Computed values

amorphous InGaZnO4 of low density (5.53 g/cm³), Ga atom (bonded to 4 O; 3.69 Å from the defect) at interstitial H (charge -1; as H on metal; nearest metals In at 1.7 Å, Ga at 2.9 Å, In at 2.9 Å, Ga at 3.4 Å and Ga at 3.5 Å) | LAK on r2SCAN geometries (remark: such values missed their lab check; a learned potential made the glass; usually not the lowest form at this charge; includes a lasting rearrangement of the glass; the sign means little, as η is near 1) | ⁷¹Ga quadrupolar coupling constant C_Q 18.2 MHz